Calculations on chromium niobate (CrNbO4) (I-4m2) ((110)-plane biaxial strain: -0.5%) with LDA+U yield a maximum spin magnetic moment on a single atom of 2.953 Bohr magnetons.
With WC, we obtain for Co3ZnF8 (P2/m) (+3% strain along the [010] axis, no transverse cell relaxation) a maximum spin magnetic moment on a single atom of 2.625 Bohr magnetons.
With r²SCAN, we obtain for K2Co2P2O9 (P-1) a maximum spin magnetic moment on a single atom of 2.900 Bohr magnetons.
Calculations on Sr2MnV2O9 (P2_1) with PBE+U yield a maximum spin magnetic moment on a single atom of 1.960 Bohr magnetons.
With PBE, we obtain for rhombohedral FeF3 (R-3c) (remark: not the ground state) a maximum spin magnetic moment on a single atom of 4.234 Bohr magnetons. Experimentally, it has an ordered moment of 4.45 μB (rhombohedral, for Fe, neutron diffraction).
Calculations on Co6OF11 (Amm2) with PBE+U yield a maximum spin magnetic moment on a single atom of 3.050 Bohr magnetons.
With SCAN, we obtain for La2NiGeO6 (P4/mmm) (remark: doubtful) a maximum spin magnetic moment on a single atom of 1.633 Bohr magnetons.
Calculations on FeCoB2 (P2_1/m) ((010)-plane biaxial strain: +2.4%) with r²SCAN (remark: doubtful) yield a maximum spin magnetic moment on a single atom of 1.591 Bohr magnetons.
Calculations on Nb3Mn8Al (P3m1) with PBE yield a maximum spin magnetic moment on a single atom of 1.080 Bohr magnetons.
Calculations on Ti3Zn5 (P4/mmm) with r2SCAN+rVV10 (remark: doubtful) yield a maximum spin magnetic moment on a single atom of 0.798 Bohr magnetons.
With PBE+U, we obtain for GdReO4Cl (P-1) a maximum spin magnetic moment on a single atom of 6.870 Bohr magnetons.
Calculations on Pb2FeBiO6 (Fm-3m) with PBE (remark: not the ground state) yield a maximum spin magnetic moment on a single atom of 2.276 Bohr magnetons.